When trigonal Mo₂CrRuN₄ (space group P3m1) is calculated with r²SCAN+rVV10, the DOS within ~0.2 eV of E_F is 0.604 states/eV per atom.